According to PET-MAD-S 1.6 (machine-learned potential), Sr3Hg2Sn2 in Immm has an energy of formation of -0.6 eV/atom.

According to WC, GeHf4C4Sn in I-4 (remark: doubtful: it includes the strain energy of another functional's geometry) has an energy of formation of 0.1 eV/atom.

According to r2SCAN-L, ScSi2 in I4/mmm, tetragonal has an energy of formation of -0.2 eV/atom.

At the DFT-PBEsol level, Ba3FeRuO8 in R3m, rhombohedral shows an energy of formation of -2.0 eV/atom.

According to TM, TlPtAsO6 in P312, trigonal has an energy of formation of -1.0 eV/atom.

According to DFT-r2SCAN, Fe2Co7Pd3 in Cm, monoclinic (remark: doubtful: it relaxed to a cell whose proportions differ from the given one's by over 8%) has an energy of formation of 0.0 eV/atom.

At the DFT-r2SCAN level, In6P3NSb2 in P3m1, trigonal shows an energy of formation of -0.1 eV/atom.

At the rev-vdW-DF2 level, V2Al in I4/mmm (remark: doubtful: it includes the strain energy of another functional's geometry) shows an energy of formation of -0.2 eV/atom.

According to DFT-HSE06, BaAg2GeSi in I4mm (remark: doubtful: it includes the strain energy of another functional's geometry) has an energy of formation of -0.3 eV/atom.

At the DFT-HSE06 level, HgMg2S2Se in R3m, rhombohedral shows an energy of formation of -1.1 eV/atom.

At the DFT-PBEsol level, VMoCo8 in P4/m, tetragonal shows an energy of formation of 0.0 eV/atom.

According to DFT-PBEsol, Sc4SnSiS2 in I-4m2, tetragonal has an energy of formation of -1.3 eV/atom.